Within HSE, Sr incorporated on the Hf sublattice neighboring In incorporated on the Hf sublattice in monoclinic hafnium oxide is found to have a binding energy of the complex for Fermi level in the middle of the gap (energy released on pairing) of -0.31 eV and a binding energy of the complex for Fermi level at the conduction band minimum (energy released on pairing) of -0.31 eV.